First-principles data

Task: estimate the DFT-r2SCAN result for scheelite-type BaMoO4 [I41/a].
Answer: D_calc 4.91 g/cm^3, E_compound − E_competing phases -116 meV per atom and energy of cohesion 5.93 eV atom⁻¹
As measured, BaMoO4 (I41/a) has a density of 4.975 g/cm³ (298 K).

Task: estimate the r2SCAN+U result for K2NiF5 [P21/c].
Answer: elastic shear modulus 14 GPa and Young's modulus 37 GPa

Q: What does r2SCAN+rVV10 give for orthorhombic barium metasilicate [Cmc2₁]?
A: The magnetic moment per atom is 0.0 μB/atom.

Task: estimate the DFT-r2SCAN result for tetragonal Nb₄WTe₄ [I4/m].
Answer: calculated minimum direct band gap 0.43 eV